## (101) surface of α-cristobalite SiO2 with a single-silanol density of 4.9 nm⁻², N atom (in C4H12NOSi; bonded to 2 C and Si; accepting an H bond from O) of the adsorbed product of the step O-SiH2(NEt2)* + N2O → O-SiH(NEt2)(OH)* + N2 (earlier: SiH2(NEt2)2 binds at O-H and loses NEt2 as HNEt2), 0.61 nm⁻² coverage
HSE06 ΔSCF on r²SCAN+rVV10 geometries results
remark: not checked against measurements; the product may have lower forms
core-level N 1s binding-energy shift (relative to N bonded to 2 C and Si in gaseous SiH2(NEt2)2): 0.50 eV

## In/1H-MoTe2 monolayer with one upper-face Te monovacancy (one In atom, no substrate), adsorbed from below
r²SCAN+rVV10 results
remark: this method missed its lab check
height relative to the layer mid-plane (negative below): -4.09 Å

## gaseous MoCl3(OMe)⁺, doublet, cation of: trichloro(methoxo)molybdenum
ωB97X-D3(BJ) results
highest Hirshfeld-partitioned spin population at a single Cl center: 0.10
Hirshfeld spin population on the methoxy ligand: 0.03

## Al3Ni (Pnma), 0.2 at.% excess Ni
RPBE + transition-state theory with r²SCAN vibrations results
remark: the same calculation in r2SCAN missed its lab check on diffusion in compounds; leaves out a mechanism that could be faster; a lower path may exist
Arrhenius activation energy of the a-axis mass-transport diffusion coefficient of complete formula units (not a tracer coefficient) at 300 °C: 1.61 eV
log10[D_f.u. (cm² s⁻¹)] for net mass transport, not tracer diffusion, at 100 °C, ∥ a: -24.2
log10[D_f.u. (cm² s⁻¹)] for net mass transport, not tracer diffusion, at 300 °C, ∥ a: -16.6
log10[D_f.u. (cm² s⁻¹)] for net mass transport, not tracer diffusion, at 400 °C, ∥ a: -14.5

## a-InGaZnO4 (low density, 4.75 g/cc), Ga atom (neighbours O at 1.84, 1.84 and 1.87 Å; H at 1.56 Å; nearest metal In at 2.99 Å; 1.56 Å from the defect) at interstitial H (charge -1; as H on metal; nearest metals Ga at 1.6 Å, Ga at 2.0 Å, Ga at 2.8 Å, Zn at 3.3 Å and In at 3.4 Å)
LAK ΔSCF on r²SCAN geometries results
remark: not checked against measurements; a learned potential made the glass; usually not the lowest form at this charge; without the cell's charged background, about 0.2 eV higher per unit of positive charge
Ga 2p core-level shift (CLS) from the mean Ga binding energy in the pristine film: -0.32 eV

## H-terminated Si(110) (one H per top Si atom) with 4.8 H per nm² additionally adsorbed, removal of one surface atom as SiH3(g), 1.25 nm² supercell
HSE06//r²SCAN+rVV10 results
remark: not checked against measurements; a rebuilt layer, which a real surface needn't reach; an upper bound
E_rem, lowest value among the sites found, any ligands sourced from the surface: 2.63 eV

## an adlayer of Cp on Mo(110), 1.12 nm² cell
rev-vdW-DF2 results
remark: at best metastable in rev-vdW-DF2; a forced packing, past saturation
work function at an adsorbate density of 4.5 nm⁻²: 4.01 eV
mean Bader partial charge summed over each adsorbate, at 4.5 adsorbates per square nanometer: -0.85 e

## amorphous HfO2 with 6.7 OH groups/nm², intact adsorbed BuOH, 0.84 nm⁻² coverage
r²SCAN on r²SCAN+rVV10 geometries results
remark: one small patch, and a learned potential made the glass
ΔE_vac relative to the adsorbate-free surface: -0.43 eV

## Ru (P63/mmc), C-C pair (interstitial C), 96-site supercell, 3.51 Å apart, sharing 1 host neighbour, each C beside 6 Ru
PBEsol on rescaled r²SCAN geometries results
remark: not checked against measurements; may not be converged with the cell's size
binding energy (positive for attraction): -0.085 eV

## Te-doped m-ZrO2 (P21/c), 3.12 cat% Te, fully relaxed Zr31TeO64 supercell, one special quasi-random structure
LDA results
remark: not checked against measurements
average ion-clamped dielectric constant ε_∞: 5.37

## fluorinated (010)-oriented beta-phase Ga2O3, fluorine areal density 11.6×10¹⁴ cm⁻², reaction GaCl3* → Ga vacancy + GaCl3(g) at a top Ga atom (originally bonded to 3 F and 2 O), 1.37 nm² supercell
RPBE//r²SCAN+rVV10 results
remark: not checked against measurements; a state may be metastable; the surface is metastable, as it has a lower form
energy change on desorption of the etch product: 1.46 eV

## 8-formula-unit anatase TiO2 supercell with 4 Ge substituted for Ti, one SQS supercell relaxed to zero stress, P2221 symmetry, parent anatase axes, a ≤ b, clamped single-domain response at 0 K
r²SCAN+rVV10 with PBEsol's Born charges and ε∞ results
remark: this method missed its lab check
large-signal permittivity along b over ±1 MV/cm: 22.5
induced dielectric polarization P_ind (E ∥ b, 1 MV/cm): 1.90 μC cm⁻²
dielectric energy density at an applied field of 1 MV/cm in the b direction: 0.95 J/cm³

## m-ZrO2 (111) slab in vacuum (P21/c, 8 cation layers), H2O uptake: 4 per 49 Å² per face
r²SCAN on r²SCAN+rVV10 geometries results
remark: not checked against measurements; sensitive to the arrangement of H
magnitude of the vacuum potential step across the slab: 0.00 eV

## a-HfSiO4, reaction Hf-O + NH3 → Hf-NH2 + H-O of one molecule with one Hf-O bond, at one 2.11 Å bond picked as typical, with the attacked Hf bonded to 6 O, and the leaving O to 1 Si and 2 Hf at angles of 92° and 135° to the bond, in the product
r²SCAN+rVV10 results
remark: a learned potential made the glass; other bonds change too; the attacked bond doesn't fully break
q_Bader(attacked Hf): 2.66 e
QTAIM charge of the leaving O atom: -1.43 e
net Bader charge on the reacting molecule's N: -1.40 e
Bader charge of the transferred hydrogen: 0.65 e

## amorphous Al2O3 with 7.2 OH per nm², reaction [C2H5S2]* + MoO2Cl2 → Cl* + [C2H5S2]MoO2Cl at a full inhibitor layer of 1,2-ethanedithiol (bound by ethanedithiol + OH* → C2H5S2* + H2O; 2.7 per nm²), 1.11 nm² cell
rev-vdW-DF2//r²SCAN+rVV10 results
remark: not checked against measurements; one patch of a glass that a learned potential made; the separated products may be too high; the slab has a lower form
net reaction energy with reactants and products at infinite separation: -0.11 eV

## amorphous Si3N4 with 4.3 F and 4.3 NH per nm², band of the bend of NH bonded to two Si (the lower in wavenumber of 2 such; one mode per cell), 1.2 nm² surface cell
GGA-PBEsol results
remark: such values missed their lab check in r2SCAN+rVV10; one small patch, and a learned potential made the glass
wave number (harmonic): 988 cm^-1

## protonation of adsorbed acac by CH3CH2OH* to form Hacac* and CH3CH2O* on Rh(111), Hacac: acetylacetone (enol), acac: acetylacetonate
harmonic transition-state theory on rev-vdW-DF2 results
remark: this method missed its lab check on barriers; a lower minimum lies just before the saddle
log10 k_fwd (s⁻¹ per site, unit coverages) at 200 °C: 11.7
log10 k_fwd (s⁻¹ per site, unit coverages) at 300 °C: 11.7
log10 k_fwd (s⁻¹ per site, unit coverages) at 400 °C: 11.7

## GaAs (F-43m), in compression along [111], other stresses relaxed
r²SCAN results
energy increase ΔE over the unstrained state at 0.8% compressive strain: 0.6 meV atom⁻¹
energy increase ΔE over the unstrained state at 2% compressive strain: 4.0 meV atom⁻¹
energy increase ΔE over the unstrained state at 4% compressive strain: 16.6 meV atom⁻¹
energy increase ΔE over the unstrained state at 6% compressive strain: 38.0 meV atom⁻¹
energy increase ΔE over the unstrained state at 8% compressive strain: 68.4 meV atom⁻¹
energy increase ΔE over the unstrained state at 10% compressive strain: 107.7 meV atom⁻¹

## reaction chain-C6* → 2 CCC* on Al/Sc-terminated Al3Sc(111), chain-C6: a chain of bare carbon atoms
harmonic transition-state theory on rev-vdW-DF2 results
remark: this method missed its lab check on barriers
log₁₀ of the forward rate constant k_f (s⁻¹) at 200 °C: -1.6
log₁₀ of the forward rate constant k_f (s⁻¹) at 300 °C: 1.0
log₁₀ of the forward rate constant k_f (s⁻¹) at 400 °C: 2.8
log10 k_b (s⁻¹ per site, unit coverages) at 300 °C: -0.1

## initially bare Cu(110), after adsorbing 2.8 N per nm², 0.72 nm² cell
r²SCAN+rVV10 results
back bonds broken per computational cell: 0.0

## strontium silver silicide (SrAg2Si2) (No. 139)
GGA-PBEsol results
remark: not checked against measurements
ballistic conductance per unit area across the (001) plane: 0.547 ×10¹⁵ S/m²
ballistic conductance per unit area across the (100) plane: 0.465 ×10¹⁵ S/m²
ballistic conductance per unit area across the (110) plane: 0.464 ×10¹⁵ S/m²
ballistic conductance per unit area across the (101) plane: 0.480 ×10¹⁵ S/m²
ballistic conductance per unit area across the (111) plane: 0.468 ×10¹⁵ S/m²
direction-averaged specific Sharvin conductance: 0.496 ×10¹⁵ S/m²

## OH-covered Cu2O(100) (5.6 bridging OH per nm²), a model for native Cu oxide, tetrakis(dimethylamido)hafnium adsorbed on a full inhibitor layer of aniline (bound by aniline + OH* → C6H6N* + H2O; 4.2 per nm²), less one molecule per cell,, surface cell area 1.43 nm²
transition-state theory on HSE06-D3(BJ)//r²SCAN+rVV10 results
remark: not checked against measurements; with estimated vibrations
Arrhenius activation energy for molecular desorption (250 °C): 0.89 eV
log10 of the rate coefficient for molecular desorption in s⁻¹ at 150 °C: 8.4
log10 of the rate coefficient for molecular desorption in s⁻¹ at 250 °C: 10.5
log10 of the rate coefficient for molecular desorption in s⁻¹ at 350 °C: 11.9

## 0.25 ML O(fcc)/Ir(111)-(2×2), C atom (bonded to H and 2 C, and to Ir of the surface; one of 4 alike) of intact adsorbed aniline, 0.98 nm⁻² coverage
RPBE ΔSCF on r²SCAN+rVV10 geometries results
remark: not checked against measurements; a bond of the surface opens
C 1s binding energy plus the adsorbate-free surface's work function, relative to the binding energy of C bonded to H and 2 C in aniline vapor with heavy neighbors 1.39 and 1.40 Å away: 0.07 eV

## 4H-silicon carbide (No. 186), B-on-Si substitution neighboring a B-on-C substitution, lowest-energy configuration for each charge state
HSE results
remark: not checked against measurements
lowest eigenvalue of the elastic dipole tensor in charge state -1, with the Fermi level at the VBM (positive for lattice expansion): -4.9 eV
elastic dipole tensor, middle principal component, q = -1, E_F at VBM, positive if the defect expands the lattice: -2.4 eV
most positive principal value of the elastic dipole tensor for charge state -1, Fermi level pinned at the VBM (positive for an expansive defect): 2.0 eV